A substitutional nickel atom in Si (silicon) (μ_tot(q = +1) = 1 μB, μ_tot(q = 0) = 0 μB) was studied in HSE06 (remark: the spin is unsure; such values missed their lab check), where its relaxation energy (charge +1, from the geometry of charge 0) equals 0.13 eV, its Huang Rhys factor (charge +1, from the geometry of charge 0) equals 7.4, its effective phonon energy (charge +1, along the +1/0 configuration coordinate) equals 18 meV, its relaxation energy (charge 0, from the geometry of charge +1) equals 0.16 eV, its Huang Rhys factor (charge 0, from the geometry of charge +1) equals 8.4 and its effective phonon energy (charge 0, along the +1/0 configuration coordinate) equals 19 meV. Within HISS, interstitial Li in monoclinic HfO2 [P21/c] (net spin 0 μB at charge +1 and 1 μB at charge 0) (remark: one charge is never the lowest (negative U); such values missed their lab check) is found to have a relaxation energy (charge +1, from the geometry of charge 0) of 1.12 eV, a Huang Rhys factor (charge +1, from the geometry of charge 0) of 28, an effective phonon energy (charge +1, along the +1/0 configuration coordinate) of 34 meV and an effective phonon energy (charge 0, along the +1/0 configuration coordinate) of 31 meV. Within DD-r2SCAN, germanium incorporated on the nitrogen sublattice in GaN (gallium(III) nitride) (spin state with total moment 0 μB for defect charge +5 and 1 μB for defect charge +4, metastable form of the defect at charge +4) (remark: it has rearranged away from the named sites; the same atoms are lower as another defect; one charge is never the lowest (negative U); an unsure charge correction; such values missed their lab check) is found to have a relaxation energy (charge +5, from the geometry of charge +4) of 1.30 eV, a Huang Rhys factor (charge +5, from the geometry of charge +4) of 43, an effective phonon energy (charge +5, along the +5/+4 configuration coordinate) of 28 meV, a relaxation energy (charge +4, from the geometry of charge +5) of 1.42 eV, a Huang Rhys factor (charge +4, from the geometry of charge +5) of 46 and an effective phonon energy (charge +4, along the +5/+4 configuration coordinate) of 29 meV. Within HSE06, F on O's site in α-quartz SiO2 [P3221] (net spin 1 μB at charge 0 and 0 μB at charge -1, in a metastable form at charge -1) (remark: one charge is never the lowest (negative U); such values missed their lab check) is found to have a relaxation energy (charge 0, from the geometry of charge -1) of 1.62 eV, a Huang Rhys factor (charge 0, from the geometry of charge -1) of 38, an effective phonon energy (charge 0, along the 0/-1 configuration coordinate) of 36 meV, a relaxation energy (charge -1, from the geometry of charge 0) of 1.62 eV, a Huang Rhys factor (charge -1, from the geometry of charge 0) of 35 and an effective phonon energy (charge -1, along the 0/-1 configuration coordinate) of 40 meV. Within HISS, iridium incorporated on the aluminum sublattice in corundum (aluminum oxide) (μ_tot(q = +2) = 2 μB, μ_tot(q = +1) = 1 μB) (remark: such values missed their lab check) is found to have a relaxation energy (charge +2, from the geometry of charge +1) of 1.06 eV, a Huang Rhys factor (charge +2, from the geometry of charge +1) of 13, an effective phonon energy (charge +2, along the +2/+1 configuration coordinate) of 74 meV, a relaxation energy (charge +1, from the geometry of charge +2) of 1.10 eV, a Huang Rhys factor (charge +1, from the geometry of charge +2) of 13 and an effective phonon energy (charge +1, along the +2/+1 configuration coordinate) of 72 meV. Interstitial F next to interstitial H in InGaZnO4 [P2/m] (with its cations ordered, net spin 2 μB at charge +2 and 1 μB at charge +1) was studied in DD-r2SCAN (remark: the same atoms are lower as another defect; from an extrapolated curve; such values missed their lab check), where its relaxation energy (charge +2, from the geometry of charge +1) equals 1.19 eV and its Huang Rhys factor (charge +2, from the geometry of charge +1) equals 35. Iron at an interstitial site in β-silicon nitride (spin state with total moment 3 μB for defect charge -1 and 2 μB for defect charge -2, metastable form of the defect at charge -1) was studied in DD-r2SCAN (remark: a lower electronic state was found; such values missed their lab check), where its relaxation energy (charge -1, from the geometry of charge -2) equals 1.30 eV, its Huang Rhys factor (charge -1, from the geometry of charge -2) equals 32, its effective phonon energy (charge -1, along the -1/-2 configuration coordinate) equals 36 meV, its relaxation energy (charge -2, from the geometry of charge -1) equals 1.22 eV, its Huang Rhys factor (charge -2, from the geometry of charge -1) equals 29 and its effective phonon energy (charge -2, along the -1/-2 configuration coordinate) equals 37 meV. Nitrogen at an interstitial site in 4H-silicon carbide [#186] (μ_tot(q = +2) = 1 μB, μ_tot(q = +1) = 0 μB) was studied in HSE06 (remark: such values missed their lab check), where its relaxation energy (charge +2, from the geometry of charge +1) equals 0.50 eV, its Huang Rhys factor (charge +2, from the geometry of charge +1) equals 7.2, its effective phonon energy (charge +2, along the +2/+1 configuration coordinate) equals 63 meV, its relaxation energy (charge +1, from the geometry of charge +2) equals 0.55 eV, its Huang Rhys factor (charge +1, from the geometry of charge +2) equals 7.5 and its effective phonon energy (charge +1, along the +2/+1 configuration coordinate) equals 69 meV. Within DD-r2SCAN, the oxygen vacancy in monoclinic zirconium dioxide [#14] (on O bonded to 4 Zr at 2.21 Å on average, magnetization 0 μB per cell at charge 0 and 1 μB per cell at charge -1) (remark: such values missed their lab check) is found to have a relaxation energy (charge 0, from the geometry of charge -1) of 0.75 eV, a Huang Rhys factor (charge 0, from the geometry of charge -1) of 16, an effective phonon energy (charge 0, along the 0/-1 configuration coordinate) of 38 meV and an effective phonon energy (charge -1, along the 0/-1 configuration coordinate) of 37 meV. Within DD-r2SCAN, Ag on Ga's site in β-Ga2O3 [C2/m] (on the Ga site with 6 O neighbours at a mean 2.00 Å, net spin 1 μB at charge -1 and 0 μB at charge -2) (remark: such values missed their lab check) is found to have a relaxation energy (charge -1, from the geometry of charge -2) of 1.35 eV, a Huang Rhys factor (charge -1, from the geometry of charge -2) of 41, an effective phonon energy (charge -1, along the -1/-2 configuration coordinate) of 28 meV, a relaxation energy (charge -2, from the geometry of charge -1) of 1.35 eV, a Huang Rhys factor (charge -2, from the geometry of charge -1) of 45 and an effective phonon energy (charge -2, along the -1/-2 configuration coordinate) of 25 meV. Beryllium incorporated on the aluminum sublattice adjacent to the aluminum vacancy in AlN (aluminum nitride) (spin state with total moment 1 μB for defect charge +1 and 0 μB for defect charge 0, metastable form of the defect at charge +1) was studied in r²SCAN (remark: the same atoms are lower as another defect; may be a broken-symmetry spin state; the spin is unsure; from an extrapolated curve; such values missed their lab check), where its relaxation energy (charge +1, from the geometry of charge 0) equals 0.69 eV and its Huang Rhys factor (charge +1, from the geometry of charge 0) equals 13.